Computed values

According to r2SCAN + T-matrix and Boltzmann transport, the point defect Zn_Al in corundum (aluminum(III) oxide) (charge -1, no free-carrier scattering, 1e20 defects/cm³, averaged over directions) (remark: this method missed its lab check on dopants that give free carriers; the defect's scattering is probably a little low) has a κL reduction at room temperature of 20 % and an added lattice thermal resistivity Δ(1/κL) at room temperature of 6.3 m K/kW.
At the BEEF-vdW on rev-vdW-DF2 geometries level, an ordered monolayer of the thiol C18H38S (R-SH → RS* + H*, R = octadecyl, H* on a surface anion) on clean monoclinic HfO2(-111) (remark: not checked against measurements; a small difference, which magnifies errors; at one density or more, protons moved, so the layer isn't quite the equation's product) shows a differential reaction energy per molecule from 2.29 to 4.58 molecules/nm² (negative = favorable) of -0.8 eV.
According to ωB97M-V//ωB97X-D3(BJ), the gas-phase dissociative electron attachment e⁻ + FeCpCl(CO)2 → FeCp(CO)2 + Cl⁻ (remark: not checked against measurements) has a thermodynamic threshold (T = 0 K) of -0.51 eV.
According to rev-vdW-DF2 on r2SCAN+rVV10 geometries, the reaction Si-O + H2 → Si-H + H-O of one molecule with one Si-O bond in organosilicate glass (SiCOH) with CH2 as a quarter of its bridges (modelled as Si32C16O48H32) (at one 1.62 Å bond picked for a low product, with the attacked Si bonded to 4 O, and the leaving O to 2 Si at an angle of 162° to the bond) (remark: barely checked against measurements; the glass is a bond-switching model; probably about 0.2 eV too low, to judge by coupled cluster on molecules) has an energy of the transition state with respect to the separated reactants (free molecule and glass) of 2.24 eV and a ΔE‡ relative to the molecule's lowest minimum beside the bond of 2.32 eV.
At the ωB97M-V/SMD//B3LYP-D4 with no outer waters level, [Zn(HO2)3(H2O)2]⁻ in aqueous solution (trigonal bipyramidal, singlet, ligand bound by 3 O, protonated at O ×3; ligand, in any protonation state: peroxide) shows a HOMO energy of -9.004 eV, a LUMO energy (may be a diffuse state) of 0.729 eV, a continuum solvation free energy ΔG_solv of -331.6 kJ mol⁻¹ and a dipole moment about the center of mass of 2.03 D.
According to HSE06 on r2SCAN geometries, an O atom (bonded to 3 In and 1 Ga; to 2 In and 1 Ga without the defect; 2.94 Å from the defect) at an O vacancy holding one H (charge +1; as H on metal; the missing O was bonded to 1 In and 2 Ga; nearest metals Ga at 1.8 Å, In at 1.9 Å, Ga at 2.2 Å, Ga at 3.6 Å and Ga at 3.7 Å) in amorphous In-Ga-Zn-O (In:Ga:Zn = 1:2:1) (remark: such values missed their lab check; a learned potential made the glass; includes a lasting rearrangement of the glass) has a ¹⁷O quadrupole coupling constant (C_Q) of 4.08 MHz.
According to PBE0-D3(BJ), the gas-phase reaction CoCl2 + H2 → CoHCl + HCl (remark: not checked against measurements) has a ΔH_rxn at 298 K of 142.1 kJ mol⁻¹ and an entropy of reaction at 298 K and 1 bar of 28 J/(mol K).
According to B2GP-PLYP-D3(BJ)//ωB97X-D3(BJ), the H⁻ + CH2CFCH2 channel in DEA to gaseous CH3CF=CH2 (parent molecule: 2-fluoropropene) (remark: not checked against measurements) has a thermodynamic threshold (T = 0 K) of 3.23 eV.
According to PBEsol, ZrO2:(La,Nb) in the polar Pca2₁ phase, on 12.5% and 12.5% of cation sites respectively (stress-free, one quasi-random Zr24La4Nb4O64 cell, single domain, axis 1 the long one and 3 along the polarization as counted from fluorite) (remark: not checked against measurements; the polar phase is strongly distorted) has a C44 of 47 GPa, a C55 of 10 GPa and a C66 of 56 GPa.
According to r2SCAN+rVV10, the band of the umbrella of CH3 bonded to N (mixed with the antisymmetric deformation of CH3 bonded to Si; 2 modes per cell) at the reacting site before the step O-H* + O-SiMe2(NMe2)* → (O)2SiMe2* + HNMe2 (earlier: SiMe2(NMe2)2 binds at O-H and loses NMe2 as HNMe2) on OH-terminated amorphous SiO2 (4.1 OH nm⁻²) (1.5 nm² cell) (remark: not checked against measurements; one small patch, and a learned potential made the glass) has an IR intensity per cell from the dynamic dipole normal to the surface of 0.4 km/mol.
At the HSE06 ΔSCF on r2SCAN geometries level, a Zn atom (neighbours O at 1.96, 1.97, 2.01 and 2.05 Å; nearest metal Ga at 2.91 Å; 2.12 Å from the defect) at an O vacancy (charge +2; the missing O was bonded to 2 In and 2 Zn; nearest metals Zn at 1.8 Å, Zn at 2.1 Å, In at 2.3 Å, In at 2.7 Å and Ga at 3.3 Å) in amorphous In-Ga-Zn-O (In:Ga:Zn = 2:1:1) (remark: not checked against measurements; a learned potential made the glass; includes a lasting rearrangement of the glass; without the cell's charged background, about 0.2 eV higher per unit of positive charge) shows a ΔBE(Zn 2p) relative to the Zn mean in the defect-free film of 0.23 eV.
At the ωB97M(2)//PBE0-D3(BJ) level, the gas-phase reaction Ca(Me-amd)2 → Ca(Me-amd) + Me-amd (Me-amd: N,N'-dimethylacetamidinato) (remark: not checked against measurements) shows a bond dissociation energy at 298 K (as an enthalpy) of 417.1 kJ mol⁻¹.
According to rev-vdW-DF2, the reaction HF* → F* + H* on Rh(111) precovered with 13.9 F per nm² (1.01 nm² cell) (remark: this method missed its lab check on clean surfaces' barriers; an adsorbed state may be short-lived; the reactant is unbound in this method, so this means little; the top lies below the separated reactants or products) has an intrinsic activation energy of the surface step, from the adsorbed reactant of 2.10 eV.
According to r2SCAN molecular dynamics, one impact of a neutral 25 eV He atom on single layer of MoS2 (incident along the normal, on a line that passes 1.44 Å from S at the top and 1.89 Å from S at the top, slab at 0 K, depths below the host's highest atom, negative above it) (remark: one trajectory, not a mean) has an E_kin of the slab at 10.3 fs of 0.27 eV, an E_kin of the slab at 12.5 fs of 0.35 eV, an E_kin of the slab at 17 fs of 0.40 eV, an E_kin of the slab at 21.3 fs of 0.49 eV, an E_kin of the slab at 23.2 fs of 0.49 eV and an E_kin of the slab at 27.1 fs of 0.38 eV.
At the r2SCAN level, an O atom (bonded to 2 In and 1 Zn; 3.97 Å from the defect) at interstitial H (charge +1; as a hydroxyl; nearest metals Zn at 2.5 Å, In at 2.7 Å, Ga at 2.8 Å, Ga at 3.0 Å and In at 3.1 Å) in amorphous In-Ga-Zn oxide (In:Ga:Zn = 3:1:2) (remark: such values missed their lab check; a learned potential made the glass; the structure isn't a minimum in HSE06) shows a ¹⁷O quadrupole coupling constant (C_Q) of 5.64 MHz and a quadrupolar asymmetry parameter ηQ of 0.25.
According to PBE0-D3(BJ)//ωB97X-D3(BJ), the gas-phase ion-pair formation e⁻ + GeCl3(OtBu) → GeCl2(OtBu)⁺ + Cl⁻ + e⁻ (remark: not checked against measurements) has a thermodynamic threshold (T = 0 K) of 7.99 eV.
According to r2SCAN, Mg_Al at the (112) APB in nickel monoaluminide (Pm-3m, No. 221) (with a shift of 1/2[11-1]) (remark: not checked against measurements) has a ΔE_seg (site adjacent to the fault plane, nearest position, negative = segregation favored) of -0.157 eV.
At the CCSD(T) with measured sublimation enthalpies and rev-vdW-DF2's formation energy of the solid level, the reaction 3 Rh(C2H4)2Cp(g) + 4 SiH4(g) → Rh3Si4(s) + 3 CpH(g) + 6 C2H4(g) + 13/2 H2(g) shows a heat of reaction at 298 K (ΔH) of -5.43 eV.
At the transition-state theory with Eckart tunneling on PW6B95-D3(BJ)//ωB97X-D3(BJ) level, the reaction of NbI5 with HCOOH to form Nb(HCOO)I4 and HI in the gas phase (remark: the same calculation in ωB97M-V missed its lab check on rates; overstated, as the saddle lies below the reactants; another path may be far faster) shows a log10 k_HPL at 100 °C (k in cm³/molecule/s) of -14.2, a log10 k_HPL at 200 °C (k in cm³/molecule/s) of -14.3, a log10 k_HPL at 300 °C (k in cm³/molecule/s) of -14.2 and a log10 k_HPL at 400 °C (k in cm³/molecule/s) of -14.2.
According to r2SCAN, an In atom (bonded to 5 O; 3.48 Å from the defect) at interstitial H (charge -1; as H on metal; nearest metals In at 1.8 Å, Ga at 2.7 Å, Zn at 2.8 Å, Ga at 3.1 Å and In at 3.3 Å) in low-density a-InGaZnO4 (ρ = 4.75 g/cm³) (remark: not checked against measurements; a learned potential made the glass; usually not the lowest form at this charge; without the cell's charged background, about 0.2 eV higher per unit of positive charge; with the core hole its sign may differ) has an initial-state chemical shift of the In 1s binding energy from its mean in the defect-free film of 0.00 eV and a defect-induced initial-state shift in the In 1s binding energy of the same atom of 0.09 eV.
At the r2SCAN+rVV10 level, the reaction C4H10N* → C4H9* + HN* at a full inhibitor layer of butylamine (bound by BuNH2 → C4H10N* + ½ H2; 6.1 per nm²) on W (110), bare (1.48 nm² cell) shows a N–C separation at the saddle point for the bond that breaks of 2.09 Å and a lower bound for the imaginary normal-mode frequency of the first-order saddle point of 556 cm^-1.
At the r2SCAN + Boltzmann transport with electron-phonon scattering level, L12 Ni3Ge (Pm-3m) (remark: this method missed its lab check on Hall coefficients for a constant mean free path) shows an ordinary Hall effect (OHE) coefficient at 295 K (weak field, negative for electrons) of -10.9 ×10⁻¹⁰ m³/C and a lattice-scattering-limited Hall mobility at 295 K of 30 cm2/V·s.
According to r2SCAN, V_O–F complex near the a-Al2O3/a-In3GaZn2O8 interface (1.3 Å into the amorphous Al2O3 from interface 1) (remark: one site in one model; not checked against measurements) has a detachment energy of fluorine as a free atom, with the charge state staying at +1 of 7.04 eV.
At the r2SCAN+rVV10 level, the reaction Al-N + H2O → Al-OH + H-N of one molecule with one Al-N bond in Al3O3N in the amorphous state (at one 1.78 Å bond picked as typical, with the attacked Al bonded to 2 O and 2 N, and the leaving N to 4 Al at angles of 94°, 110° and 116° to the bond) (remark: a learned potential made the glass; the attacked bond doesn't fully break; a higher saddle may lie on the way) shows a calculated Γ-point band gap of the cell at the transition state of 3.78 eV.
According to rev-vdW-DF2, Ru(C2H5)Cp(CO)2 adsorbed on Ru(10-11) (remark: some starts fell apart, so it may be short-lived) has a change in zero-point vibrational energy (ZPVE) upon adsorption of -0.08 eV, a net Bader charge of the adsorbate of -1.03 e, a work function change upon adsorption at one adsorbate per 1.59 nm² of -0.83 eV and a highest adsorbate normal-mode frequency (harmonic approximation) of 3165 cm^-1.
At the harmonic transition-state theory on r2SCAN+rVV10//rev-vdW-DF2 level, NHNH* → NHN* + H* on Hf/N-terminated HfN(100) (remark: the same calculation in rev-vdW-DF2 missed its lab check on barriers; the program warned about an electronic state) shows a log10(kf/s⁻¹) at 200 °C of 0.3, a log10(kf/s⁻¹) at 300 °C of 2.5, a log10(kf/s⁻¹) at 400 °C of 4.1, a log10 of the reverse rate coefficient in s⁻¹ per surface site at 300 °C, for unit coverages of the reacting species of 2.8 and a log10 of the probability of reaction per surface impingement from the gas at 300 °C of 0.0.
At the r2SCAN+rVV10 level, ZrO2 in the polar orthorhombic Pca2_1 structure with Y replacing 6.25% of the cations and O vacancies on 1.56% (compensating) and 1.56% (uncompensated) of the O sites (stress-free, one quasi-random Zr30Y2O62 cell) (remark: not checked against measurements) shows a calculated band-gap energy (counting any defect levels) of 1.49 eV.
According to PBE0-D3(BJ)/SMD//B3LYP-D4, the aqueous Mo–O cleavage reaction between NH2OH (reacting at its O site) and MoO2(OH)-OMoO2OH (a molecular model of MoO3) (3 further explicit waters, etchant at 1 mol/L, a path on which the metal first binds the new group) (remark: this method missed its lab check; includes the metal's uptake of water; the metal may hold too few waters; forms with a further bridge, which can be much lower, were left out) has a Gibbs energy change ΔG for forming the prereaction complex from the separated reactants at 25 °C of -51.1 kJ mol⁻¹, a ΔG‡(TS1) vs. separated reactants (Mo–O formation + H transfer, 25 °C) of -17.4 kJ mol⁻¹, a G(intermediate) − G(separated reactants) at 25 °C (bond intact, new non-aqua ligand on the metal) of -24.0 kJ mol⁻¹ and a Gibbs energy ΔG of the post-reactive complex relative to the reactants at infinite separation (25 °C) of -6.0 kJ mol⁻¹.
According to r2SCAN+rVV10, a free-standing (101) slab of nonpolar orthorhombic (Pbcn) Hf0.5Zr0.5O2 with 8 cation layers (indexed on a 4.9 × 5.7 × 5.2 Å cell, Hf and Zr in alternate planes, bare) (remark: not checked against measurements; it may have no barrier to the lower form; only metastable) has an average metal–oxygen bond distance for O bonded to 2 cations on the side with the higher vacuum level of 2.02 Å, an average Bader charge of 2-fold cation-coordinated oxygen at the higher-vacuum-level surface of -1.26 e, an average metal–oxygen bond distance for O bonded to 3 cations on the side with the higher vacuum level of 2.13 Å and an average Bader charge of 3-fold cation-coordinated oxygen at the higher-vacuum-level surface of -1.32 e.
According to LC-ωPBE-D3(BJ)/SMD//B3LYP-D4, wet-chemical Si-Si bond oxidation by aqueous peracetic acid in a SiH(SiH3)F-SiH3 cluster representing silicon (3 further explicit waters, etchant at 1 mol/L, multistep oxidation) (remark: this method missed its lab check) has a Δ‡G at 25 °C (greatest increase from the reactants or any preceding local minimum) of 93.8 kJ mol⁻¹ and a per-bond log10 TST rate (rate in s⁻¹) for 1 M etchant at T = 25 °C of -3.6.
At the HSE06 on r2SCAN geometries level, 4H-SiC:In (P63mc, [In] = 3.0×10²¹ cm⁻³, 6.25% of C sites) (periodic array of neutral dopants, site beside 4 Si (hexagonal), at the undoped r2SCAN lattice, site symmetry 3m, no spin-orbit coupling) (remark: not checked against measurements; another form is close in energy, and other methods may prefer it; the conduction band edge is ill-defined) shows a majority-spin energy shift due to doping of the lowest-lying state of the split conduction band bottom of -3.192 eV, a spectral weight of the lowest sublevel of the split conduction band edge (majority spin) of 10 %, a doping-induced shift of the second-lowest majority-spin CBM sublevel of 0.010 eV, a spectral weight of the second-lowest level into which the conduction band edge splits (majority spin) of 14 %, a shift on doping of the third-lowest level into which the conduction band edge splits (majority spin) of 0.157 eV and a spectral weight of the third-lowest level into which the conduction band edge splits (majority spin) of 41 %.
According to harmonic transition-state theory on r2SCAN+rVV10//rev-vdW-DF2, the H-transfer step from adsorbed CH3C(CH3)N to the Mo(111) surface, CH3C(CH3)N* → CH3C(CH2)N* + H* (remark: the same calculation in rev-vdW-DF2 missed its lab check on barriers) has a log10(kf/s⁻¹) at 200 °C of 9.0, a log10(kf/s⁻¹) at 300 °C of 9.7, a log10(kf/s⁻¹) at 400 °C of 10.2 and a log10 of the reverse rate coefficient in s⁻¹ per surface site at 300 °C, for unit coverages of the reacting species of 3.2.